Computed values

## LaInTe$_{2}$ (space group R-3m, No. 166)
r2SCAN+rVV10 shifted to the HSE06 gap results
refractive index at long wavelengths: 3.14
electronic permittivity: 9.85
refractive index at 589 nm: 3.86
birefringence at long wavelengths: 0.096
birefringence at 589 nm: 0.148
onset of direct absorption at 1 per μm: 1.71 eV

## Tl$_{2}$ZnMnF$_{6}$ (space group Fm-3m, No. 225)
r2SCAN+U shifted to the HSE06 gap results
refractive index at long wavelengths: 1.79
electronic permittivity: 3.20
refractive index at 589 nm: 1.82
Abbe number: 37
onset of direct absorption at 1 per μm: 5.15 eV
calculated onset above band gap: 0.82 eV